surface reaction MoF<sub>6</sub>_ads → MoF<sub>5</sub>_ads + F_ads on Mo(110) with 3.6 × 10¹⁴ cm⁻² of preadsorbed CH<sub>3</sub>, simulation cell of 1.12 nm² in the surface plane; r2SCAN+rVV10//rev-vdW-DF2 (remark: the same calculation in rev-vdW-DF2 missed its lab check on clean surfaces' barriers; any barrier to entering the layer is left out; the saddle is mainly another motion than the bond's breaking; further bonds break past the saddle); energy of the transition state relative to the gas-phase reactant -3.07 eV
gallium zinc oxide (amorphous, 5 Ga per 1 Zn), O atom (bonded to 3 Ga; 3.35 Å from the defect) at an O vacancy holding one H (charge +1; as H on metal; the missing O was bonded to 2 Ga and 1 Zn; nearest metals Ga at 2.0 Å, Ga at 2.0 Å, Zn at 2.6 Å, Ga at 3.1 Å and Ga at 3.3 Å); HSE06 on r2SCAN geometries (remark: such values missed their lab check; a learned potential made the glass); quadrupole coupling C_Q of ¹⁷O 5.24 MHz
m-ZrO<sub>2</sub>, substitutional C impurity at the O site complexed with a substitutional Ga impurity at the Zr site (CO–GaZr), lowest formation energy configuration for each q; DD-r2SCAN (remark: not checked against measurements); lowest principal value of the elastic dipole (positive if it expands the crystal) (charge +1, Fermi level at the valence band top) -7.5 eV; middle principal value of the elastic dipole (positive if it expands the crystal) (charge +1, Fermi level at the valence band top) -1.6 eV; highest principal value of the elastic dipole (positive if it expands the crystal) (charge +1, Fermi level at the valence band top) 10.0 eV
theta-Al<sub>2</sub>O<sub>3</sub>, substitutional Hf impurity at the Al site (HfAl), charge 0, spin 1/2, on the Al site with 6 O at a mean 1.93 Å, about Cs symmetry, nucleus: O with 3 Al at 1.78 to 1.84 Å, 3.15 Å from the atom with the most spin; PBEsol on HSE06 geometries; isotropic ¹⁷O hyperfine coupling a -104 MHz; axial ¹⁷O hyperfine coupling b (A∥ = a + 2b) -8.45 MHz; quadrupole coupling eQVzz/h of ¹⁷O 3.20 MHz; net spin on the atom (in its Voronoi cell) 0.077 electrons
six-coordinated surface site of ScF<sub>3</sub>(100), ligand transfer F* + HCl → Cl* + HF, which hands Cl to a top Sc atom (originally bonded to 6 F), lateral cell area of 1.62 nm²; HSE06-D3(BJ)//r2SCAN+rVV10 (remark: r2SCAN+rVV10 missed its lab check on barriers; a barrierless path may exist; a higher saddle may lie on the way; a lower path may exist); activation barrier (from the adsorbed state) 0.03 eV; transition-state energy (relative to the separated reactants) -0.20 eV; reverse barrier (from the adsorbed products) 0.88 eV
intermediate in the aqueous oxidation of the Si-C bond of Si(OH)F2-CH3 (a cluster model of a low-k organosilicate) by HO2⁻, 3 further explicit waters, etchant at 1 mol/L, multistep oxidation; at this point: adduct; B3LYP-D4/C-PCM; Si-C distance (bond to the leaving group) 1.878 Å
diamond-cubic Ge [Fd-3m], Al at a substitutional site complexed with Sb at a substitutional site (AlGe–SbGe), at the measured lattice, charge 0, atom: Ge with 1 Al at 2.43 Å and 3 Ge at 2.44 Å, 2.4 Å from the defect; HSE06 ΔSCF on r2SCAN geometries (remark: such values missed their lab check; one k-point can split like atoms by about 0.3 eV); core-level Ge 2p binding-energy shift (relative to the perfect crystal) -0.39 eV
gaseous CuH(hfac), name: (hexafluoroacetylacetonato)hydridocopper; G0W0@ωB97X-D3(BJ)//ωB97X-D3(BJ) (remark: not checked against measurements); binding energy of occupied level 37 (counted from the highest, with levels of like energy grouped) 33.2 eV; binding energy of occupied level 38 (counted from the highest, with levels of like energy grouped) 38.5 eV
(V_N + F) near the interface of Al<sub>0.25</sub>Ga<sub>0.75</sub>N(0001) with overlying Al<sub>2</sub>O<sub>3</sub>, 1.5 Å from the Al<sub>2</sub>O<sub>3</sub>/Ga-face Al<sub>0.25</sub>Ga<sub>0.75</sub>N(0001) interface (interface 1), on the Al<sub>0.25</sub>Ga<sub>0.75</sub>N side; HSE06 (remark: one site in one model; this method missed its lab check); transition level above valence band of Al0.25Ga0.75N (+2/0) 2.49 eV
elementary step CCO* + * → C2* + O* on Ir(100); r2SCAN+rVV10//rev-vdW-DF2 (remark: the same calculation in rev-vdW-DF2 missed its lab check); activation barrier from the adsorbed reactant 2.55 eV
reaction SiCH3* → CH3* + Si* on Si-terminated IrSi(011) (axes b < a < c) precovered with 12.7 Si per nm², simulation cell of 1.57 nm² in the surface plane; rev-vdW-DF2 (remark: this method missed its lab check on clean surfaces' barriers; the surface itself rearranges); activation barrier from the adsorbed reactant 1.58 eV; reverse activation barrier from the separately adsorbed products 1.83 eV
hydroxylated anatase TiO2(001), with 4.7 terminal OH per nm², C atom (in C4H13N2Si; bonded to 3 H and N; 2.2 Å above the adsorbate-free surface's top heavy atom) of the adsorbed product of the step O-H* + SiH(NMe2)3 → O-SiH(NMe2)2* + HNMe2, coverage 0.78 per nm²; PBEsol ΔSCF on r2SCAN+rVV10 geometries (remark: not checked against measurements; the real surface's full reconstruction is left out; the product may have lower forms); core-level C 1s binding-energy shift (relative to C bonded to 3 H and N in gaseous SiH(NMe2)3) -0.40 eV
p(2×2)-reconstructed clean Si(100) with buckled dimers, one impact of a neutral 50 eV Kr atom, normal incidence, aimed 0.1 Å from the topmost Si atom, impact parameters 0.10 Å to top-layer Si and 1.82 Å to Si lying 1.4 Å below the top, slab temperature 0 K, depth measured from the topmost host atom (negative above it); r2SCAN molecular dynamics (remark: one trajectory, not a mean); kinetic energy of the slab (at 36.1 fs) 31.09 eV; kinetic energy of the slab (at 49.1 fs) 23.76 eV; kinetic energy of the slab (at 118.4 fs) 15.69 eV; kinetic energy of the slab (at 241.8 fs) 11.66 eV; kinetic energy of the slab (at 367.8 fs) 11.33 eV; kinetic energy of the slab (at 535.8 fs) 8.40 eV
amorphous GeS2, one CO2 molecule, at one cell's bottleneck, centred 2.52 Å from the nearest atom of the undisturbed glass, closest contact O to S 2.88 Å; PBE0-D3(BJ) on r2SCAN+rVV10 geometries (remark: not checked against measurements; a learned potential made the glass; the barrier is only a lower bound for its path); barrier to permeation (highest point of the easiest path through the glass, relative to the free gas) 0.39 eV; barrier to diffusion (highest point of the easiest path through the glass, relative to the lowest site) 0.80 eV
a 3-atom Sn cluster on bare C54-TiSi2(001), lowest heaped or upright form; r2SCAN+rVV10 (remark: the thin slab distorts; the surface is metastable, as it has a lower form); shortest Sn-Sn distance within the cluster 2.86 Å; shortest distance to a surface Si atom 2.82 Å; net Bader charge on the cluster -0.27 e; net Hirshfeld spin moment on the cluster 0.4 μB; adhesion energy against the free cluster frozen in this shape (positive if bound) 3.84 eV
wurtzite AlN [P63mc], Ge on Al's site next to Mg on Al's site, charge +1, spin 1/2, about Cs symmetry, nucleus: Mg with 4 N at 1.99 to 2.20 Å, part of the defect, 2.2 Å from the atom with the most spin; HSE06 (remark: the isotropic part lacks core polarization); principal ²⁵Mg hyperfine value (smallest in size) 3.72 MHz; principal ²⁵Mg hyperfine value (middle in size) 10.1 MHz; principal ²⁵Mg hyperfine value (largest in size) 10.1 MHz
otherwise H-saturated Ge(001)(2×1), reaction Ge2H6(g) → GeH3* + GeH3* (dissociative adsorption; GeH3 goes to the Ge atom and GeH3 to the Ga atom) at the two atoms of one dimer (bare Ge and bare Ga), 2.56 nm² slab cell; HSE06-D3(BJ)//r2SCAN+rVV10 (remark: not checked against measurements; its electronic state is in doubt); reaction energy (from the separated reactants to the product) -1.30 eV
(101) face of α-cristobalite (SiO<sub>2</sub>) bearing 4.9 single silanols (≡Si–OH) per square nanometre, reaction Mg-O-H* + SiH3(NiPr2) → Mg-O-SiH3* + HNiPr2 (next cycle's ligand exchange; following O-H* + MgCp2 → O-Mg(C5H5)* + CpH and then O-Mg(C5H5)* + H2O → O-Mg(OH)* + CpH; the grafted Mg is bonded to two O and one OH of the surface), periodic cell with a 1.63 nm² cross section; r2SCAN+rVV10 (remark: not checked against measurements; includes a rearrangement of the surface; the reference surface relaxed to a lower form; the starting fragment isn't quite the equation's; the surface rearranged as it relaxed); adsorption energy before reaction (negative if bound) -1.10 eV
a single Pd adatom at an A step (with a square microfacet) of Al(111); transition-state theory on PBEsol with r2SCAN+rVV10's prefactor (remark: the same calculation in r2SCAN+rVV10 missed its lab check on barriers; the adatom is metastable, as it's lower once it enters or rearranges the surface; the prefactor is assumed, and may be tenfold off; only a scale, as the barrier is under 3 kT); rate per path of descending the step by exchange (25 °C) 1.1e+12 s⁻¹; rate per path of descending the step by exchange (100 °C) 1.3e+12 s⁻¹; rate per path of descending the step by exchange (250 °C) 1.6e+12 s⁻¹; rate per path of descending the step by exchange (400 °C) 1.7e+12 s⁻¹
isolated Co atom dissolved in a-SiOC (9% C, no H), net charge +2, mean of per-cell minimum-energy sites; r²SCAN (remark: the glass is a bond-switching model); Bader charge of Co 1.42 e; net spin moment 3 μB
indium gallium oxide (amorphous, 1 In per 5 Ga), H atom (of a hydroxyl; nearest O at 0.978 and 1.75 Å; its O has Ga at 1.91 Å (which has 6 O), Ga at 2.13 Å (4 O), Ga at 2.18 Å (5 O)) at interstitial H (charge -1; as a hydroxyl; nearest metals Ga at 2.2 Å, Ga at 2.3 Å, Ga at 2.3 Å, Ga at 2.6 Å and Ga at 2.7 Å); r²SCAN (remark: such values missed their lab check, which had only other elements; a learned potential made the glass; metals trap two of the electrons, and in HSE06 such forms are almost never as stable as charge +1; includes a lasting rearrangement of the glass); quadrupole coupling C_Q of ²H 0.243 MHz; field-gradient asymmetry η 0.07
β-Ga2O3 [C2/m], Be on Ga's site next to Li on Ga's site, charge -2, spin 1/2, on the Ga site with 4 O at a mean 1.84 Å and the Ga site with 6 O at a mean 2.00 Å, about C1 symmetry, nucleus: O with 1 Be at 1.66 Å and 2 Ga at 1.93 Å, 2.6 Å from the atom with the most spin; HSE06; isotropic ¹⁷O hyperfine coupling a -6.22 MHz; axial ¹⁷O hyperfine coupling b (A∥ = a + 2b) -7.56 MHz; quadrupole coupling eQVzz/h of ¹⁷O 4.77 MHz; field-gradient asymmetry η 0.09; net spin on the atom (in its Voronoi cell) 0.041 electrons; net s spin on the atom (in its PAW sphere) 0.001 electrons
indium gallium oxide (amorphous, 1 In per 1 Ga), mean spectrum of 8 random O atoms, pristine, quenched model 6, 1 eV broadening, energies calibrated against the measured ZnO peak; r2SCAN with a full core hole (remark: not checked against measurements; a learned potential made the glass); peak cross-section of the O K-edge absorption (1st of 2 peaks) 0.82 Mb; peak cross-section of the O K-edge absorption (2nd of 2 peaks) 0.94 Mb
single Mg adatom at a type-A step edge (square microfacet) of Cu(111); PBEsol (remark: the same calculation in r2SCAN+rVV10 missed its lab check on barriers); hopping barrier on the upper terrace 0.026 eV; hopping barrier along the step's foot 0.156 eV; barrier for descending the step by a hop, from its upper edge 0.472 eV; Ehrlich-Schwoebel barrier by a hop (descent saddle less terrace saddle) 0.475 eV; barrier for descending the step by exchange, from its upper edge 0.570 eV; Ehrlich-Schwoebel barrier by exchange (descent saddle less terrace saddle) 0.572 eV